DFT results

Compound  Space group  Functional  Result
intermetallic Ca4PdAu  C2/c, No. 15  r²SCAN  magnitude of the Au quadrupole coupling constant 111 MHz; highest-frequency Au NQR line 55.9 MHz
BaAuAl2Si  I4mm  r²SCAN  magnitude of the Au quadrupole coupling constant 56.7 MHz; highest-frequency Au NQR line 28.4 MHz
K2HgSnTe4 (potassium mercury tin telluride)  I-42m, No. 121  r2SCAN+rVV10  magnitude of the Hg quadrupole coupling constant 46.3 MHz; highest-frequency Hg NQR line 23.1 MHz
intermetallic CaHgSn  P63/mmc, No. 194  r²SCAN  magnitude of the Hg quadrupole coupling constant 344 MHz; highest-frequency Hg NQR line 172 MHz
intermetallic Fe2RhAu  P4/mmm, No. 123  r²SCAN  magnitude of the Au quadrupole coupling constant 151 MHz; highest-frequency Au NQR line 75.5 MHz
RbK3Os2O6  P-3  r²SCAN  magnitude of the Os quadrupole coupling constant 136 MHz; highest-frequency Os NQR line 68.2 MHz
intermetallic Mg2Ag5Au  Pbam, No. 55  r²SCAN  magnitude of the Au quadrupole coupling constant 108 MHz; highest-frequency Au NQR line 57.3 MHz
NiIrCl6 (nickel iridium chloride)  P-31c, No. 163  r2SCAN+U+rVV10  magnitude of the Ir quadrupole coupling constant 62.0 MHz; highest-frequency Ir NQR line 31.0 MHz
ZnPt2AuO6 (zinc platinum gold oxide)  Cmmm, No. 65  r²SCAN  magnitude of the Au quadrupole coupling constant 442 MHz; highest-frequency Au NQR line 223 MHz
intermetallic ZrRhPdAu  Pmmm, No. 47  r²SCAN  magnitude of the Au quadrupole coupling constant 121 MHz; highest-frequency Au NQR line 69.4 MHz
intermetallic La2Pt4AuSn3  P-4m2, No. 115  r²SCAN  magnitude of the Au quadrupole coupling constant 159 MHz; highest-frequency Au NQR line 79.6 MHz
intermetallic SrAg2AuIn  Imm2, No. 44  r²SCAN  magnitude of the Au quadrupole coupling constant 258 MHz; highest-frequency Au NQR line 133 MHz
intermetallic PdAu2Zn6  C2/m, No. 12  r²SCAN  magnitude of the Au quadrupole coupling constant 126 MHz; highest-frequency Au NQR line 64.0 MHz
SrIr2GeSi  I4mm  r²SCAN  magnitude of the Ir quadrupole coupling constant 100 MHz; highest-frequency Ir NQR line 51.7 MHz
SrAuZn2Si (strontium gold zinc silicide)  Imm2, No. 44  r²SCAN  magnitude of the Au quadrupole coupling constant 189 MHz; highest-frequency Au NQR line 108 MHz
BaIr2Si2 (barium iridium silicide)  Fddd, No. 70  r²SCAN  magnitude of the Ir quadrupole coupling constant 266 MHz; highest-frequency Ir NQR line 147 MHz